At the r2SCAN meta-GGA level, BaBi2O4 in C2/m shows an average volume per atom of 21.5 Å³ per atom.
According to r2SCAN meta-GGA, Sc3TaN4 in P63/mmc has an elastic shear modulus of 190 GPa and a modulus of elasticity of 455 GPa.
According to Boltzmann equation in r²SCAN, with N's mass set to 48, TiMoN2 in P63/mmc, hexagonal (temperature: 300, mass of: N, mass: 48.0) has a mean phonon Γ/ω at 300 K (r2SCAN BTE, atomic mass of one species altered) of 0.20 %, a coherence fraction κC/(κP + κC) at 300 K from r2SCAN BTE calculations with one element's mass modified of 0.43 %, a r2SCAN BTE 4ph share of heat-carrying phonon scattering at T = 300 K with mass substitution on one element of 9.8 % and a Λ50 at 300 K (phonon BTE, r2SCAN, mass of one element changed) of 48.6 nm.
At the r²SCAN+rVV10 level, the (031) surface plane of PaVO5 in Pbcm, orthorhombic shows a surface energy per unit area of 0.86 J/m2.